Computed values

vdW-DF2 gives dicobalt hexacarbonyl tert-butylacetylene adsorbed on bare RuAl(110) (1.00 intact molecules per nm²) (remark: partly dissociated, with a bond stretched by over 18%; at best metastable, as a reacted form is lower in r2SCAN+rVV10) a shortest bond from adsorbate C to surface Ru of 2.00 Å.